1. Ag1 Ba1 Ga1 Pd1 [#160]: LDA+SOC DOS near E$_F$ (about ±0.2 eV) 0.581 states/eV per atom, avg. Fermi velocity v$_F$ 5.229 10⁵ m/s
2. Al3 Co1 Ru2 [#65]: DFT (r2SCAN) DOS near E$_F$ (about ±0.2 eV) 0.690 states/eV per atom
3. Hf1 Zr2 [#191], -1.5% biaxial strain in the (0001) plane: HSE03 DOS near E$_F$ (about ±0.2 eV) 0.563 states/eV per atom, avg. Fermi velocity v$_F$ 3.929 10⁵ m/s, strain-induced change in total energy 7.905 meV atom⁻¹, average in-plane stress (σ$_{xx}$ + σ$_{yy}$)/2 (tensile > 0) -3.857 GPa
4. Au2 In1 [#63]: DFT (PBEsol) DOS near E$_F$ (about ±0.2 eV) 0.324 states/eV per atom, Drude plasma energy ħω_p averaged over directions 7.750 eV, directionally averaged resistivity–mean free path product 9.801 10⁻¹⁶ Ω m²
5. B1 Ni2 [#140], -2% biaxial strain in the (001) plane: optB88-vdW DOS near E$_F$ (about ±0.2 eV) 0.554 states/eV per atom
6. Hf3 Ir1 Ru2 [#123]: DFT (PBEsol) DOS near E$_F$ (about ±0.2 eV) 0.502 states/eV per atom, Drude plasma energy ħω_p averaged over directions 4.667 eV, ab-plane unscreened plasma frequency 4.954 eV, intraband plasma frequency ω$_p$ (E ∥ c) 4.032 eV, directionally averaged resistivity–mean free path product 13.45 10⁻¹⁶ Ω m², in-plane ρ$_0$ × λ (⊥ c) 11.77 10⁻¹⁶ Ω m²
7. Pt1 Ta1 [#51], -2% uniaxial strain along [001]: DFT (PBEsol) DOS near E$_F$ (about ±0.2 eV) 0.795 states/eV per atom, avg. Fermi velocity v$_F$ 3.994 10⁵ m/s, strain-induced change in total energy 7.439 meV atom⁻¹, uniaxial normal stress (compression negative) -7.606 GPa
8. B2 FeSi: DFT (LDA) DOS near E$_F$ (about ±0.2 eV) 0.370 states/eV per atom, avg. Fermi velocity v$_F$ 1.773 10⁵ m/s
9. Co2 Mg1 Si2 Sr1 [#164]: DFT (LDA) DOS near E$_F$ (about ±0.2 eV) 0.666 states/eV per atom, maximum local spin moment 0.000 μB
10. Au1 Pt5 [#123], +2.4% biaxial strain in the (001) plane, other dimensions held: hybrid DFT (HSE06) DOS near E$_F$ (about ±0.2 eV) 1.054 states/eV per atom, strain-induced change in total energy 26.44 meV atom⁻¹, average in-plane stress (σ$_{xx}$ + σ$_{yy}$)/2 (tensile > 0) 10.15 GPa
11. Ga1 Ge1 Ti4 [#187], on the lattice of Ti4GaSn: DFT (r2SCAN) DOS near E$_F$ (about ±0.2 eV) 0.951 states/eV per atom
12. Pt3 Ru1 [#47]: DFT (r2SCAN) DOS near E$_F$ (about ±0.2 eV) 1.273 states/eV per atom, G$_{VRH}$ 114.1 GPa, Young's modulus E in the Hill approximation 302.6 GPa, Hill-averaged Poisson ratio 0.326, polycrystalline P-wave velocity 4.800 km/s, polycrystalline transverse sound velocity 2.440 km/s
13. Cr1 Hf2 In1 [#123]: rev-vdW-DF2 DOS near E$_F$ (about ±0.2 eV) 0.735 states/eV per atom, avg. Fermi velocity v$_F$ 3.170 10⁵ m/s
14. Ba1 Se2 Zr1 [#194]: DFT (r2SCAN) DOS near E$_F$ (about ±0.2 eV) 0.662 states/eV per atom
15. HfPtCuZn [F-43m]: hybrid DFT (HSE06) DOS near E$_F$ (about ±0.2 eV) 0.467 states/eV per atom, avg. Fermi velocity v$_F$ 5.726 10⁵ m/s, G$_{VRH}$ 27.83 GPa, Young's modulus E in the Hill approximation 78.86 GPa, elastic stiffness constant C$_{11}$ 177.9 GPa, elastic stiffness constant C$_{12}$ 148.2 GPa
16. famatinite-type Cu$_3$AsSe$_4$: optB88-vdW DOS near E$_F$ (about ±0.2 eV) 0.314 states/eV per atom
17. BiCuO4 [Cmmm], +1% biaxial strain in the (001) plane: MGGAC DOS near E$_F$ (about ±0.2 eV) 0.393 states/eV per atom
18. inverse perovskite La$_3$InO, +2.25% uniaxial strain along [110], other dimensions held: r2SCAN+D4 DOS near E$_F$ (about ±0.2 eV) 0.600 states/eV per atom, strain-induced change in total energy 4.941 meV atom⁻¹, uniaxial normal stress (compression negative) 2.593 GPa
19. Cd1 Ga2 Hf1 [#123]: DFT (LDA) DOS near E$_F$ (about ±0.2 eV) 0.311 states/eV per atom, avg. Fermi velocity v$_F$ 7.851 10⁵ m/s
20. Fe3 In1 Sn2 [#191]: PBEsol+SOC (remark: not the ground state) DOS near E$_F$ (about ±0.2 eV) 0.591 states/eV per atom, maximum local spin moment 1.799 μB, highest atom-resolved orbital moment m$_L$ in absolute value 0.068 μB
21. Al2 La1 Sc1 Si2 [#164]: hybrid DFT (HSE06) DOS near E$_F$ (about ±0.2 eV) 0.215 states/eV per atom, G$_{VRH}$ 59.78 GPa, Young's modulus E in the Hill approximation 145.7 GPa, elastic stiffness constant C$_{11}$ 195.3 GPa, elastic stiffness constant C$_{12}$ 71.66 GPa, elastic stiffness constant C$_{13}$ 45.96 GPa
22. Ba3 Mg1 O1 [#221], -1% biaxial strain in the (001) plane: DFT (r2SCAN) DOS near E$_F$ (about ±0.2 eV) 0.887 states/eV per atom, strain-induced change in total energy 0.477 meV atom⁻¹, average in-plane stress (σ$_{xx}$ + σ$_{yy}$)/2 (tensile > 0) -0.250 GPa
23. Heusler ScCu2In [Fm-3m], +2% biaxial strain in the (001) plane: DFT (PBEsol) DOS near E$_F$ (about ±0.2 eV) 0.373 states/eV per atom, avg. Fermi velocity v$_F$ 5.854 10⁵ m/s, strain-induced change in total energy 5.254 meV atom⁻¹, average in-plane stress (σ$_{xx}$ + σ$_{yy}$)/2 (tensile > 0) 2.514 GPa
24. Au2 Mg1 Si2 Ti1 [#187]: r2SCAN+D3(BJ)-ATM DOS near E$_F$ (about ±0.2 eV) 0.289 states/eV per atom, spin polarization ratio near the Fermi energy 38.40 %, maximum local spin moment 0.275 μB
25. Al1 Ga1 Pt1 Ru1 [#216]: HISS DOS near E$_F$ (about ±0.2 eV) 0.214 states/eV per atom, avg. Fermi velocity v$_F$ 5.203 10⁵ m/s, G$_{VRH}$ 102.0 GPa, Young's modulus E in the Hill approximation 267.5 GPa, elastic stiffness constant C$_{11}$ 352.1 GPa, elastic stiffness constant C$_{12}$ 177.4 GPa
26. Cd2SeTe [Pmmn]: DFT (r2SCAN) DOS near E$_F$ (about ±0.2 eV) 0.053 states/eV per atom
27. C1 Ge3 Sn2 [#156], +2.4% biaxial strain in the (10-10) plane, other dimensions held: LAK DOS near E$_F$ (about ±0.2 eV) 0.095 states/eV per atom
28. Ni1 Rh1 Sr1 [#74]: hybrid DFT (HSE06) DOS near E$_F$ (about ±0.2 eV) 0.506 states/eV per atom
29. Sc2ZnAl3 [R-3m], +0.75% biaxial strain in the (0001) plane: DFT (PBEsol) DOS near E$_F$ (about ±0.2 eV) 0.727 states/eV per atom, strain-induced change in total energy 1.316 meV atom⁻¹, average in-plane stress (σ$_{xx}$ + σ$_{yy}$)/2 (tensile > 0) 1.563 GPa
30. Lu4CS3 [I4/mmm]: DFT (r2SCAN) DOS near E$_F$ (about ±0.2 eV) 0.270 states/eV per atom
31. hcp Ni, +4.5% shear strain between [1-100] and [11-20]: MGGAC DOS near E$_F$ (about ±0.2 eV) 1.027 states/eV per atom, avg. Fermi velocity v$_F$ 3.628 10⁵ m/s, spin polarization ratio near the Fermi energy -73.31 %, maximum local spin moment 0.719 μB; vs experimental value: unstrained Ni (fcc, Fm-3m): ordered moment = 0.6 μB (for Ni, 0 K, neutron diffraction)
32. Nb3Te2 [I4/mmm], +2% biaxial strain in the (001) plane: LDA (VWN) DOS near E$_F$ (about ±0.2 eV) 0.560 states/eV per atom